Simulation summary

We ran LDA on Si substituting for Al in Al1 Ti7 in Fm-3m, #225 (1 out of 4) (remark: doubtful: it includes the strain energy of another functional's geometry) and found that its energy of substitution is -0.92 eV.

When B4 Hf5 Nb1 in P4/m, #83 is calculated with PBEsol, the mean density of states in a window of roughly ±0.4 eV centred on EF is 0.741 states/eV per atom and the energy of mixing ΔE_mix (reference states: Nb₃B₂ and Hf₃B₂, both in space group P4/mbm) is -7.600 meV atom⁻¹.

We ran MS-PBEl on a (110)-oriented surface of Ag1 Sr4 in Fdd2, #43 (10.4-Å-thick slab) and found that its E_vac − EF is 2.49 eV.

We ran TPSSh on Ru substituting for Ge in As2 Ge1 Te4 in R-3m, #166 (1 out of 4) (remark: doubtful) and found that its theoretical largest gap near EF is 0.565 eV and its theoretical HOMO-LUMO energy gap ΔEHL is 0.565 eV.

When a (100)-oriented surface of Mn1 W4 in I4/m, #87 (3.4-Å-thick slab) is calculated with HSE06 (remark: doubtful: it includes the strain energy of another functional's geometry), the surface formation energy is 3.15 J m-2.

When Zn substituting for As in KNa2AsI6 in R3 (1 in 4) is calculated with LC-ωPBE (remark: doubtful), the theoretical largest gap near EF is 4.379 eV.

When a neutral Zn vacancy defect (2-fold site) in Ge3 In2 N8 Zn3 in Cmm2, #35 (32-atom supercell, referenced to the pure elements) is calculated with SevenNet-l3i5 (machine-learned potential) (remark: doubtful: the cell, or its vacuum, may be too small for this result), the energy of formation is 1.50 eV.

When Al3 Ga2 In1 N7 Sc1 in Cm, #8 is calculated with MS0 (remark: doubtful: it includes the strain energy of another functional's geometry), the E_form is -1.00 eV atom⁻¹.

When a neutral Zr vacancy defect (8-fold site) in N1 Sn3 Zr5 in P6₃/mcm, #193 (simulation box of 36 atoms) is calculated with HSE06, the mean density of states in a window of roughly ±0.4 eV centred on EF is 0.453 states/eV per atom.

We ran r²SCAN+rVV10 on Ta1 Zn7 in Fm-3m, #225 and found that its mean density of states in a window of roughly ±0.4 eV centred on EF is 0.291 states/eV per atom.

We ran PBEsol on La3 P1 Sb5 Y3 in P1, #1 and found that its volume per atom is 29.8 Å³ per atom.

When Cr2 Ge1 Mn1 Se6 in R3, #146 is calculated with r2SCAN, the unit-cell edge length a is 6.475 angstrom and the c lattice constant is 17.32 angstrom.

We ran r2SCAN on At2 Cd1 in Fdd2, #43 and found that its effective mass of electrons is 0.22 mₑ.

We ran r²SCAN+D3(BJ) on Al2 In2 Se3 Te1 in Pm, #6 and found that its E_form is -0.67 eV atom⁻¹.

We ran r2SCAN on a (110)-oriented surface of Al1 Rh2 Sc3 in P4/mmm, #123 (9.1-Å-thick slab) and found that its surface formation energy is 1.58 J m-2.

We ran PBEsol on neutral antisite Cu on the Hf sublattice in Al1 Cu4 Hf1 in F-43m, #216 (simulation box of 48 atoms) and found that its mean density of states in a window of roughly ±0.4 eV centred on EF is 0.355 states/eV per atom.